single In adatom on bare CoSi2(111), ending in a Si-Co-Si trilayer by transition-state theory on rev-vdW-DF2 with r2SCAN+rVV10's prefactor (remark: the same calculation in r2SCAN+rVV10 missed its lab check on barriers) -> adatom hop rate per path along the easy diffusion direction at 25 °C 2.5e+06 s⁻¹, adatom hop rate per path along the easy diffusion direction at 100 °C 4.1e+07 s⁻¹, adatom hop rate per path along the easy diffusion direction at 250 °C 1e+09 s⁻¹, adatom hop rate per path along the easy diffusion direction at 400 °C 5.9e+09 s⁻¹